Simulation summary

Formula & Symmetry & Method & Remark & ΔE_mix vs. Pa-3 PdSe₂ and Pa-3 PdS₂ [meV atom⁻¹] \\
\hline
PdSeS & P2₁3, no. 198 & DFT-r2SCAN & doubtful: the cell and its end members may not have kept one structure & 21.18 \\